First-principles data

formula & symmetry & functional & remark & formation energy from the elements [eV/atom] \\
\hline
Ba2CoPtN & P4/mmm & TM & not the ground state; doubtful & -0.41 \\